Computed values

CuBe2GaTe4 (space group I-4)
functional: r2SCANh
computed direct gap E_g^dir: 1.86 eV
crystal density: 5.55 g/cm³
E_hull (compound itself excluded from the hull): 13 meV per atom

MgZn4Se5 (space group P3m1)
functional: HSE06
computed direct gap E_g^dir: 2.45 eV
crystal density: 4.75 g/cm³
E_hull (compound itself excluded from the hull): 11 meV per atom

NaCd2InTe4 (space group No. 121)
functional: HSE06
computed direct gap E_g^dir: 1.68 eV
computed electronic band gap E_g with SOC included: 1.42 eV
crystal density: 4.90 g/cm³
E_hull (compound itself excluded from the hull): 13 meV per atom

CdBeS2 (space group No. 122)
functional: HSEsol
computed direct gap E_g^dir: 3.54 eV
crystal density: 4.16 g/cm³
E_hull (compound itself excluded from the hull): 36 meV per atom

Li2SiS3 (space group Cc)
functional: HSE06
computed direct gap E_g^dir: 4.27 eV

BaPbTeO6 (space group No. 149)
functional: HSE06
computed direct gap E_g^dir: 3.52 eV
computed electronic band gap E_g with SOC included: 3.48 eV
crystal density: 6.34 g/cm³
E_hull (compound itself excluded from the hull): -32 meV per atom

barium zincate (BaZnO2) (space group No. 152)
functional: HSE06
computed direct gap E_g^dir: 3.96 eV
computed electronic band gap E_g with SOC included: 3.93 eV

lanthanum copper oxysulfide (LaCuOS) (space group No. 129)
functional: HSE06+D3
computed direct gap E_g^dir: 2.88 eV
crystal density: 6.47 g/cm³
E_hull (compound itself excluded from the hull): -64 meV per atom
measured: band gap = 3.14 eV (tetragonal, direct), density = 6.14 g/cm³ (measured density)

Zn3PBr2Cl (space group No. 6)
functional: HSEsol
computed direct gap E_g^dir: 2.69 eV
computed electronic band gap E_g with SOC included: 2.68 eV
crystal density: 3.93 g/cm³
E_hull (compound itself excluded from the hull): -3 meV per atom

Mg3MnTe4 (space group No. 164)
functional: HSE06
computed direct gap E_g^dir: 1.73 eV
computed electronic band gap E_g with SOC included: 1.37 eV

La2ZnPdO6 (space group No. 14)
functional: r2SCAN
computed direct gap E_g^dir: 1.72 eV

Ba4ZrO6 (space group No. 167)
functional: HSE06
computed direct gap E_g^dir: 4.59 eV